Zn2In2S5 in R3m, #160 / DFT-r2SCAN / calculated min. direct gap: 0.29 eV [experiment: band gap = 2.65 eV (IIIa, 77 K, direct, E perpendicular to c, reflection)]